Computed values

Compound, Symmetry, Method, Remark, Result
TaNbN₂, P-6m2, SCAN, -, mean atomic volume 11 A^3/atom
In3Li5O4, C2/m, SevenNet-0 (machine-learned potential), without LO-TO splitting, highest phonon wavenumber at q = 0 (without LO–TO splitting) 871 cm^-1